crystal; space group; case; observed; functional; remark; result
Ge; -; F_i-Va_Ge pair, N↑ − N↓ equivalent to 2 μB at q = -1 and 1 μB at q = -2; -; HISS; the spin is unsure; "mass-weighted displacement ΔQ between the charge states (-1/-2) 5.97 amu^½ Å; largest displacement of an atom between the charge states (-1/-2) 0.76 Å"
freestanding (101)-oriented Hf0.5Zr0.5O2 thin film 8 cation layers thick, cut from the ferroelectric orthorhombic Pca2_1 phase; -; spontaneous polarization along c, Hf/Zr/Hf/Zr plane sequence, top and bottom surfaces each with 3 H2O added per 37 Å²; -; one-shot HSE06 on r2SCAN+rVV10 orbitals and geometries; "not checked against measurements; it may have no barrier to the lower form; sensitive to the arrangement of H; only metastable; the k-mesh can miss a band edge"; "electron affinity (from the bulk band edge, polarization's positive face) -0.36 eV; electron affinity (from the bulk band edge, polarization's negative face) 2.49 eV"
amorphous SiO2 surface bearing 4.1 OH groups per nm²; -; "Mo(CO)6 adsorbed on a full inhibitor layer of pivalic acid (bound by tBuCOOH + OH* → C5H9O2* + H2O; 2.8 per nm²), slab cell with a surface area of 1.45 nm²"; -; transition-state theory on rev-vdW-DF2//r2SCAN+rVV10; "not checked against measurements; one patch of a glass that a learned potential made; the slab has a lower form; with estimated vibrations"; "Arrhenius activation energy of molecular desorption (250 °C) 0.36 eV; log10 of the rate constant of molecular desorption in s⁻¹ (150 °C) 12.1; log10 of the rate constant of molecular desorption in s⁻¹ (250 °C) 12.9"
adsorbed CH2CHC on Si–Ti-terminated C54-TiSi2(131) (lattice constants ordered a < b < c); -; -; -; rev-vdW-DF2; this method missed its lab check; formation energy (against CH4(g) and H2(g)) 2.55 eV
rutile SnO2; P42/mnm; Zn_Sn-F_O pair, charge state -1; -; r2SCAN; such values missed their lab check, which had only other elements; "initial-state Sn 3d binding-energy shift from the perfect crystal (one atom 2.5 Å from the defect's centre) -0.15 eV; initial-state Sn 3d binding-energy shift from the perfect crystal (one atom 3.0 Å from the defect's centre) 0.01 eV; initial-state Sn 3d binding-energy shift from the perfect crystal (one atom 4.0 Å from the defect's centre) -0.70 eV; initial-state Sn 3d binding-energy shift from the perfect crystal (one atom 4.1 Å from the defect's centre) -0.44 eV; initial-state Sn 3d binding-energy shift from the perfect crystal (one atom 4.6 Å from the defect's centre) -0.47 eV"
reaction Co(EtCp)2(g) → Co(s) + 5/3 cyclo[C(CHCH3)CHCHCHCH](g) + 7/6 C2H4(g); -; -; -; r2SCAN+rVV10//rev-vdW-DF2; this method missed its lab check, putting depositions too far uphill; "electronic reaction energy 2.32 eV; reaction free energy with each gas at 1 bar (200 °C) 0.65 eV; reaction free energy with each gas at 1 bar (300 °C) 0.33 eV; reaction free energy with each gas at 1 bar (400 °C) 0.02 eV"
Ru bulk; P63/mmc; etch reaction Ru(s) + 2 Hhfac(g) → Ru(hfac)2(g) + H2(g); -; rev-vdW-DF2//r2SCAN+rVV10; only r2SCAN+rVV10 has a lab check's verdict; overall reaction energy per atom removed 2.31 eV
WO3; P21/c; C_W center; -; r2SCAN; -; "distance from the C atom to its nearest neighbour, O (charge +2) 1.27 Å; displacement of the C atom from the lattice site (charge +2) 1.52 Å; distance from the C atom to its nearest neighbour, O (charge -2) 1.27 Å; displacement of the C atom from the lattice site (charge -2) 1.24 Å"
polar Pca2₁ Hf0.5Zr0.5O2 containing Er on 12.5% of cation sites together with compensating O-site vacancies on 3.12% of O sites; -; at zero stress, one Hf14Zr14Er4O62 SQS realization, spatially uniform switching, roles of polar and spacer layers exchanged; -; r2SCAN+rVV10; "this method missed its lab check; real films switch at far lower fields"; "intrinsic coercive field from the path's steepest slope (forward) 5.9 MV/cm; intrinsic coercive field from the path's steepest slope (backward) 2.2 MV/cm"
the reaction MoO(OH)Cl2* → MoOCl2* + OH* on Si-terminated Mo5Si3(110); -; -; -; harmonic transition-state theory on RPBE//rev-vdW-DF2; "the barrier may be far too high, as the path may not begin at the reactant's lowest pose; no saddle, as the path falls straight to the products"; log10 of the backward rate constant in s⁻¹ (300 °C, per site at unit coverages) 7.2
B31 RhSi; -; -; RhSi (P213): formation enthalpy -122.17 kJ/mol; r2SCAN+rVV10//rev-vdW-DF2 in VASP; -; formation energy -0.84 eV per atom
borophosphosilicate glass with a 3:2:14 molar ratio of boron to phosphorus to silicon (model composition Si28B6P4O75); -; reaction P-O + H2 → P-H + H-O of one molecule with one P-O bond, at a single typical bond 1.56 Å long, where the attacked phosphorus has 4 P–O bonds and the leaving oxygen has 1 O–P and 1 O–Si bonds 143° apart; -; r2SCAN+rVV10; "barely checked against measurements; the glass is a bond-switching model; other bonds change too; probably about 0.2 eV too low, to judge by coupled cluster on molecules; the highest of 2 saddles; the H passes by way of another atom; a higher saddle may lie on the way"; "transition-state energy (relative to the free gas and the empty glass) 2.15 eV; activation barrier (from the molecule's lowest state beside the bond) 1.88 eV"
a vacancy of Sb beside a vacancy of Sb in free-standing monolayer antimonene (buckled honeycomb); -; -; -; r2SCAN+rVV10; "depends on the cell's size; not checked against measurements"; "formation energy when neutral (from solid Sb) 1.78 eV; formation energy when neutral (with Sb from the monolayer itself) 2.16 eV"
amorphous In-Ga-Zn oxide (In:Ga:Zn = 3:2:1); -; "In atom (neighbours O at 2.01, 2.05, 2.10, 2.15, 2.40 and 2.63 Å; nearest metal Ga at 2.94 Å; 3.39 Å from the defect) at interstitial H (charge +1; as a hydroxyl; nearest metals Zn at 2.4 Å, Ga at 2.5 Å, In at 2.6 Å, In at 2.9 Å and Ga at 3.0 Å)"; -; r2SCAN; "such values missed their lab check, which had only other elements; a learned potential made the glass"; "quadrupole coupling C_Q of ¹¹⁵In -295 MHz; field-gradient asymmetry η 0.34"
amorphous Si3N4 with 4.3 NH2 and 4.3 NH per nm²; -; reaction Ru(tmm)(CO)3 → Ru(tmm)(CO)2* + CO (Ru(tmm)(CO)3 = tricarbonyl(trimethylenemethane)ruthenium), 1.16 nm² cell; -; optB88-vdW//r2SCAN+rVV10; "r2SCAN+rVV10 missed its lab check on barriers; its edge-sharing tetrahedra may be unusually reactive; one patch of a glass that a learned potential made; the slab has a lower form"; "activation barrier (from the adsorbed state) 1.49 eV; transition-state energy (relative to the separated reactants) 0.71 eV"
surface decomposition of MoBr3* to MoBr2* + Br* on the Si termination of Mo3Si(110); -; -; -; optB88-vdW//rev-vdW-DF2; this method puts whole depositions too far uphill; reaction energy (each species adsorbed separately) 0.02 eV
SrZrO3 with the perovskite structure; -; -2% biaxial strain in the (110) film plane, Pnma symmetry, axes of the pseudocubic cell with a ≤ b; -; r2SCAN+rVV10; "not checked against measurements; from finite fields, so perhaps 2-3% low"; "optical permittivity along a 4.27; optical permittivity along b 4.27; optical permittivity along c 4.23"
gas-phase reaction AlCl2(NHiPr) → AlHCl2 + HN=CMe2; -; -; -; ωB97M(2)//PBE0-D3(BJ); not checked against measurements; reaction enthalpy at 298 K 171.4 kJ/mol
gaseous ReH3; -; name: rhenium trihydride; -; r2SCAN-D4//ωB97X-D3(BJ); "the singlet is spin-contaminated, so the true gap may differ much; a ground state's spin is unsure"; electronic energy of the singlet relative to the quintet 0.42 eV
the gas-phase dissociative electron attachment e⁻ + GeH3(NEt2) → GeH3⁻ + NEt2; -; -; -; r2SCAN-D4//ωB97X-D3(BJ); not checked against measurements; thermochemical threshold energy at 0 K 1.08 eV
isolated system of one neutral argon atom and one neutral tin atom; -; most stable electronic state found, E = 0 for the dissociated atoms; -; scalar-relativistic CCSD(T); not checked against measurements; "interaction energy (1.2 Å apart) 72.25 eV; interaction energy (1.3 Å apart) 50.12 eV; interaction energy (1.4 Å apart) 34.63 eV; interaction energy (1.5 Å apart) 23.85 eV; interaction energy (1.6 Å apart) 16.41 eV; interaction energy (1.8 Å apart) 7.790 eV"
NaCl-type Al0.83Sc0.17N with Ga substituting 33.3% of the cations; -; fully relaxed, single Al24Ga16Sc8N48 SQS; -; r2SCAN+rVV10; -; volume per cation site 18.30 Å³
ZnO; -; Pt_Zn center, charge +1, spin 1/2, about Cs symmetry, nucleus: O with 3 Zn at 1.93 to 2.03 Å and 1 Pt at 2.03 Å, 2.03 Å from the atom with the most spin, mean of 2 alike; -; PBEsol on HSE06 geometries; -; "isotropic ¹⁷O hyperfine coupling a -5.59 MHz; axial ¹⁷O hyperfine coupling b (A∥ = a + 2b) -8.23 MHz; quadrupole coupling eQVzz/h of ¹⁷O -3.70 MHz; net spin on the atom (in its Voronoi cell) 0.050 electrons"
clean MgO(100); -; "Cl atom (bonded to Si, and to Mg of the surface; one of 2 alike) of intact adsorbed SiH2Cl2, adsorbed at a surface density of 0.71 × 10¹⁴ per cm²"; -; HSE06 ΔSCF on r2SCAN+rVV10 geometries; "not checked against measurements; a bond of the surface opens"; core-level Cl 2p3/2 binding-energy shift (relative to Cl bonded to Si in gaseous SiH2Cl2) -3.50 eV
H_i defect in amorphous In-Ga-Zn oxide, cation ratio In:Ga:Zn = 1:2:1; -; site average; -; DD-PBE0 + transition-state theory with r2SCAN prefactors; "a learned potential made the glass; not checked against measurements; only 14 of 32 sites gave a value; in r2SCAN it would probably ionise first at some sites; a larger cell would probably lower r2SCAN's barrier at some sites"; "log10 of the lowest-barrier hop's rate per second (charge -1, from H on metal to a hydroxyl, at 100 °C) -2.4; log10 of the lowest-barrier hop's rate per second (charge -1, from H on metal to a hydroxyl, at 250 °C) 2.0; log10 of the lowest-barrier hop's rate per second (charge -1, from H on metal to a hydroxyl, at 400 °C) 4.5"
polar orthorhombic (Pca21) Hf0.5Zr0.5O2 with Ge on 6.25% of the cation sites; -; ε_biax = -3%, (001) film, one Hf15Zr15Ge2O64 SQS, monodomain, axes: 1 long, 3 along P (P = 0 in fluorite); -; r2SCAN; not checked against measurements; "piezoelectric constant e31 -0.91 C/m²; piezoelectric constant e32 -1.67 C/m²; piezoelectric constant e15 -0.05 C/m²; piezoelectric constant e24 0.75 C/m²"
CH3I(ads) on Cu(111); -; -; -; rev-vdW-DF2; -; "shortest bond from adsorbate I to surface Cu 2.79 Å; C-H bond length within the adsorbate 1.09 Å; C-I bond length within the adsorbate 2.20 Å"
GaAs; -; N_i center, charge 0, spin 1/2, about C2v symmetry, nucleus: As with 1 N at 1.78 Å and 2 Ga at 2.41 Å, with the most spin; -; r2SCAN on HSE06 geometries; -; "quadrupole coupling eQVzz/h of ⁷⁵As -91.6 MHz; net spin on the atom (in its Voronoi cell) 0.642 electrons"
the reaction CH2N* → HCN* + H* on Mo(111); -; -; -; harmonic transition-state theory on optB88-vdW//rev-vdW-DF2; the same calculation in rev-vdW-DF2 missed its lab check on barriers; "log10 of the forward rate constant in s⁻¹ (200 °C) 8.5; log10 of the forward rate constant in s⁻¹ (300 °C) 9.3; log10 of the forward rate constant in s⁻¹ (400 °C) 9.9; log10 of the backward rate constant in s⁻¹ (300 °C, per site at unit coverages) 4.6"
gaseous MoCp(allyl); -; name: (allyl)(cyclopentadienyl)molybdenum; -; B2GP-PLYP-D3(BJ)//ωB97X-D3(BJ); "not checked against measurements; a ground state's spin is unsure; spin-contaminated"; vertical electron affinity 0.57 eV
electron-impact dissociative attachment of SiHClBr gas forming SiClBr and H⁻; -; -; -; ωB97M-V//ωB97X-D3(BJ); not checked against measurements; thermochemical threshold energy at 0 K 1.10 eV
HfCl4; P2/c; -; formation enthalpy -991.6 kJ/mol; r2SCAN+rVV10//rev-vdW-DF2; "not checked against measurements; has imaginary modes"; formation energy -2.17 eV per atom